Simulation summary

We ran DFT-LDA on a rhombohedral Ag(10-11) slab [R-3m] (9.8 Å slab) (remark: doubtful: it includes the strain energy of another functional's geometry) and found that its surface energy σ is 1.2 J/m2. In the lab, Ag (Fm-3m) shows a mean surface energy of 1.13 J/m² (solid-vapor interface).

When Mg2Cd2CaZnO6 [Cm] is calculated with DFT (PBEsol), the E_form is -1.9 eV per atom.

When tetragonal YOI [P4/nmm] is calculated with r2SCAN+rVV10, the V/N is 24 Å3/atom.

We ran revTPSS on 6R-CaSi2 [R-3m] and found that its average DOS within approximately ±0.4 eV of the Fermi level is 0.185 states/eV per atom.

We ran RPBE on a tetragonal InSc2YN4(100) slab [I-4m2] (11.5 Å slab) and found that its calculated band-gap energy is 1.1 eV.

When tetragonal BaSi2 [I41/amd] is calculated with RPBE, the average DOS within approximately ±0.4 eV of the Fermi level is 0.326 states/eV per atom.

We ran DFT (PBEsol) on tetragonal Ba6SiGeO10 [I-42m] and found that its average ε_∞ is 3.969, its orientationally averaged refractive index in the long-wavelength limit is 1.992 and its linear birefringence (e-ray index minus o-ray index) is -0.009.

When the neutral Si vacancy (next to 4 Ge) in monoclinic Sn2Si3Ge5 [Cm] (30-atom supercell) is calculated with DFT (PBE), the average DOS within approximately ±0.4 eV of the Fermi level is 0.238 states/eV per atom.

We ran DFT (PBEsol) on the neutral Se vacancy in a sheet of NbSe2 (with +2.4% equibiaxial in-plane strain applied to a 36-atom cell) and found that its vacuum work function is 5.4 eV.

We ran DFT (PBEsol) on a tetragonal Ni3Pt(110) slab [P4/mmm] (3.7 Å slab) and found that its average DOS within approximately ±0.2 eV of the Fermi level is 1.653 states/eV per atom, its degree of spin polarisation around E_F is -68.27 % and its maximum local spin moment is 0.799 μ_B.

We ran optB88-vdW on orthorhombic AuK3Si4 [Pmmn] (remark: doubtful) and found that its electron band mass is 0.59 m₀.

When a trigonal Mg2SrN2(11-20) slab [P-3m1] (3.6 Å slab) is calculated with DFT (PBE), the E_vac − E_CBM is 2.6 eV.